DFT results

Se_B in BSe3Tl3 [P21/m] was studied in HSE, where its (-/+) level relative to the valence band maximum equals 0.49 eV and its (-/+) level's depth below the conduction band minimum equals 0.74 eV.
Within HSE, Al on Sb's site in Sb2Te3 [C2/m] (site 4i at 0.24 0 0.68) (remark: further charges may be stable) is found to have a (2-/0) level relative to the valence band maximum of 0.16 eV and a (2-/0) level's depth below the conduction band minimum of 0.36 eV.
H_i in CdSb2Si [I-42d] was studied in HSE, where its (-/+) level relative to the valence band maximum equals 0.40 eV and its (-/+) level's depth below the conduction band minimum equals 0.54 eV.
Within r2SCAN+rVV10 with HSE06 band edges, V_Bi in BiKS2 [R-3m] (remark: further charges may be stable) is found to have a (+/3+) level relative to the valence band maximum of 0.63 eV and a (+/3+) level's depth below the conduction band minimum of 1.50 eV.
Within DD-RSH-CAM, V_Te in AgHfKSeTe2 [P21/m] (crystallographic site 2e, x/a = 0.78, y/b = 0.25, z/c = 0.06) (remark: further charges may be stable) is found to have a (0/2+) level relative to the valence band maximum of 0.11 eV and a (0/2+) level's depth below the conduction band minimum of 0.68 eV.
Within r2SCAN with HSE06 band edges, H_i in HKO8P2Zr [P2/c] is found to have a (-/+) level relative to the valence band maximum of 4.00 eV and a (-/+) level's depth below the conduction band minimum of 2.18 eV.
Within r2SCAN with HSE06 band edges, V_O in chromatite (CaCrO4) (remark: further charges may be stable) is found to have a (+/2+) level relative to the valence band maximum of 1.83 eV, a (+/2+) level's depth below the conduction band minimum of 1.86 eV, a (0/+) level relative to the valence band maximum of 3.02 eV and a (0/+) level's depth below the conduction band minimum of 0.68 eV.
H_i in As4GeNa8 [Fd-3m] was studied in DD-RSH-CAM (remark: further charges may be stable), where its (-/+) level relative to the valence band maximum equals 0.97 eV and its (-/+) level's depth below the conduction band minimum equals 0.07 eV.
V_Se in S2Sb2Se [Pnma] was studied in DD-RSH-CAM (remark: further charges may be stable; By its imaginary polar vibration the perfect crystal would distort at 0 K, and these numbers are for the undistorted form), where its (0/2+) level relative to the valence band maximum equals 0.28 eV and its (0/2+) level's depth below the conduction band minimum equals 0.32 eV.
Within HSE, Ca_La–H_i in rhombohedral perovskite AlLaO3 is found to have a (0/+) level relative to the valence band maximum of 0.18 eV, a (0/+) level's depth below the conduction band minimum of 5.29 eV, a (2-/0) level relative to the valence band maximum of 4.57 eV and a (2-/0) level's depth below the conduction band minimum of 0.89 eV.
Within HSE, H_i in CdP4 [P21/c] is found to have a (-/+) level relative to the valence band maximum of 0.55 eV and a (-/+) level's depth below the conduction band minimum of 0.48 eV.
Ce_Li in Li4O5U [I4/m] was studied in r2SCAN with HSE06 band edges (remark: further charges may be stable), where its (+/2+) level relative to the valence band maximum equals 2.54 eV and its (+/2+) level's depth below the conduction band minimum equals 1.50 eV.
F on S's site in Cu2ZnSnSeS3 [P1] (site 1a at 0.86 0.87 0.23) was studied in HSE, where its (-/+) level relative to the valence band maximum equals 0.80 eV and its (-/+) level's depth below the conduction band minimum equals 0.36 eV.
Within r2SCAN with HSE06 band edges, Co_Zn in AsFSrZn [P4/nmm] is found to have a (-/0) level relative to the valence band maximum of 0.89 eV and a (-/0) level's depth below the conduction band minimum of 0.62 eV.
Within r2SCAN with HSE06 band edges, O_i in O2Ti-II is found to have a (+/2+) level relative to the valence band maximum of 1.23 eV, a (+/2+) level's depth below the conduction band minimum of 2.97 eV, a (0/+) level relative to the valence band maximum of 1.25 eV and a (0/+) level's depth below the conduction band minimum of 2.94 eV.
Within HSE, O on Bi's site in La3Au3Bi4 [I-43d] is found to have a (3-/2-) level relative to the valence band maximum of 0.75 eV and a (3-/2-) level's depth below the conduction band minimum of 0.03 eV.